Q: What does r2SCAN with semicore states give for an O atom (bonded to 2 In and 1 Ga at 1.85 to 2.10 Å) in amorphous multicomponent oxide with In, Ga and Zn cations in a mole ratio of 3:2:1 (defect-free, quenched sample 5) (remark: such values missed their lab check; a learned potential made the glass)?
A: The quadrupole coupling C_Q of ¹⁷O is 5.58 MHz.

Q: What does HSE06 ΔSCF on r2SCAN geometries give for an O atom (neighbours Ga at 1.94 Å (which has 4 O), Zn at 1.98 Å (4 O), Ga at 1.99 Å (6 O); 2.19 Å from the defect) at an O vacancy (charge 0; the missing O was bonded to 3 Ga; nearest metals Ga at 1.6 Å, Ga at 2.5 Å, Zn at 2.6 Å, Ga at 2.6 Å and Ga at 3.3 Å) in amorphous multicomponent oxide with In, Ga and Zn cations in a mole ratio of 1:3:2 (remark: not checked against measurements; a learned potential made the glass)?
A: The core-level O 1s binding-energy shift (relative to its element's mean in the defect-free film) is -0.14 eV.

Task: estimate the r²SCAN result for interstitial N at the coincidence interface of C54 TiSi2(001) with N-terminated TiN(111) (one solute atom per 1.38 nm², matched at 7:19 surface cells, rotated by 4.2°, TiN strained by -3.1% and -3.6%, with a the shortest axis and c the longest) (remark: not checked against measurements; an idealized interface, with no sites tried inside the TiN; may depend strongly on the coverage; the host has moments that may be an artifact; the conductor would break within itself first; the fracture surfaces are metastable).
Answer: free-surface segregation energy from an interstitial site in bulk TiSi2 (negative if bound) (solute on the TiSi2 fracture surface) -2.76 eV

Q: What does HSE06 give for As<sub>In</sub> in zinc-blende indium(III) phosphide [F-43m] (net spin 0 μB at charge +2 and 1 μB at charge +1)?
A: The mass-weighted displacement ΔQ between the charge states (+2/+1) is 1.86 amu^½ Å and the largest displacement of an atom between the charge states (+2/+1) is 0.10 Å.

Q: What does r²SCAN give for a near-interface V_As in a pseudomorphic In<sub>0.5</sub>Al<sub>0.5</sub>As/In<sub>0.5</sub>Ga<sub>0.5</sub>As(001) heterostructure (0.7 Å into the In0.5Ga0.5As from interface 1, at a site bonded to 1 Al + 1 Ga + 2 In, Fermi level at the VBM of In0.5Ga0.5As, against grey As) (remark: one site in one model; the defect moves or rebonds away from this site; not converged with the cell's size; not checked against measurements)?
A: The formation energy (charge -3) is 5.30 eV.

Q: What does PBEsol give for cobalt atoms randomly occupying copper lattice sites in copper (Cu) [Fm-3m] (2.9 per 100 lattice sites, begun with parallel moments) (remark: a cell was relaxed with other moments than it ended with)?
A: The root-mean-square displacement of the atoms from their lattice sites is 0.01 Å and the largest principal strain against the perfect crystal at equal volume (in any cell, uncertain by up to 2 points) is 1.3 %.

Task: estimate the r²SCAN result for silicon diffusion along the (11-21)[1-100] symmetric tilt grain boundary in hexagonal close-packed ruthenium (remark: this method missed its lab check).
Answer: migration barrier of the pair of substitutional Si and a vacancy on Ru sites (along [1-100]) 1.39 eV and migration barrier of the pair of substitutional Si and a vacancy on Ru sites (along [11-2-6]) 1.46 eV

Task: estimate the PBEsol on HSE06 geometries result for C on O's site in bixbyite In2O3 [Ia-3] (charge +3, spin 1/2, about C1 symmetry, nucleus: In with 5 O at 2.09 to 2.18 Å, 4.19 Å from the atom with the most spin) (remark: this charge is never the stable one).
Answer: quadrupole coupling eQVzz/h of ¹¹⁵In 310 MHz and net spin on the atom (in its Voronoi cell) 0.015 electrons

Q: What does ωB97M-V//ωB97X-D3(BJ) give for the gas-phase dissociation V(NtBu)Cl3⁻ → VCl3 + NtBu⁻ (remark: not checked against measurements; the double hybrid and the other functionals disagree)?
A: The dissociation energy at 0 K is 6.23 eV.

Task: estimate the HSE06 at r2SCAN's lattice result for the (Na<sub>Cu</sub>–H<sub>i</sub>) defect complex in cuprite (dicopper oxide) (charge +1, C1 symmetry, local vibrational mode: the 2nd highest of 6, a bend or wag of H across its bond to O) (remark: the structure may be metastable in r2SCAN).
Answer: harmonic wavenumber 929 cm-1

Q: What does r2SCAN+rVV10 give for zinc blende AlN with Si on 4.17% of the cation sites and C on 4.17% of the anion sites (stress-free, one quasi-random Al46Si2C2N46 cell)?
A: The effective coordination number of Al is 4.0, the mean bond length of Al is 1.894 Å, the effective coordination number of Si is 4.0, the mean bond length of Si is 1.802 Å, the effective coordination number of N is 4.0 and the mean bond length of N is 1.889 Å.

Q: What does HSE06 ΔSCF on r2SCAN+rVV10 geometries give for a C atom (in a molecule with no bond to the surface; bonded to 3 H and N; one of 6 alike) of intact adsorbed ZrCp(NMe2)3 on TMS-functionalized α-cristobalite SiO<sub>2</sub>(101) with 2.4 O-TMS and 2.4 OH per nm² (coverage 0.61 per nm²) (remark: its lab check passed, but had no case like this; one of several forms of this termination)?
A: The core-level C 1s binding energy (from the vacuum level of the adsorbate-free surface, calibrated to one measured line) is 289.99 eV.

Task: estimate the one-shot HSE06 on r2SCAN+rVV10 orbitals and geometries result for a free-standing (001) film of 6 cation layers cut from monoclinic (P21/c) HfO2 (2×1 cell, bare, doped with 2 Dy for Hf and 1 O vacancy per 53 Å² cell, dopants in the middle layers) (remark: not checked against measurements; the k-mesh can miss a band edge; 4f levels left out).
Answer: ionisation energy (face with the higher vacuum level) 8.18 eV, ionisation energy (face with the lower vacuum level) 7.70 eV, electron affinity (face with the higher vacuum level) 3.39 eV, electron affinity (face with the lower vacuum level) 2.91 eV and computed band gap (counting any surface states) 4.79 eV

Q: What does RPBE ΔSCF on r2SCAN+rVV10 geometries give for a Si atom (bonded to F and 3 C) of intact adsorbed SiMe3F on bare Mo(110) (coverage 0.89 per nm²) (remark: not checked against measurements; at best metastable, as a reacted form is lower; the hole is probably overscreened in this small cell)?
A: The core-level Si 2p3/2 binding-energy shift (relative to Si bonded to F and 3 C in gaseous SiMe3F, after adding the adsorbate-free surface's work function) is -0.57 eV.

Q: What does PBEsol (partly with r2SCAN force constants) + T-matrix and Boltzmann transport give for Ni<sub>Ga</sub> in corundum-type gallia (charge -1, 2 unpaired electrons, no free-carrier scattering, 1e20 defects/cm³, averaged over directions) (remark: the same calculation in r2SCAN missed its lab check on dopants that give free carriers; the defect's scattering is probably a little low; leaves out scattering by the defect's spin or reorientation)?
A: The lattice thermal conductivity at 200 K is 25.4 W/(m K), the lattice thermal conductivity at 400 K is 10.7 W/(m K) and the lattice thermal conductivity at 600 K is 6.99 W/(m K).

Task: estimate the PBE0-D3(BJ) result for the gas-phase reaction LaCp2H → LaCp2 + H (remark: not checked against measurements).
Answer: reaction entropy at 298 K and 1 bar 120 J/(mol K)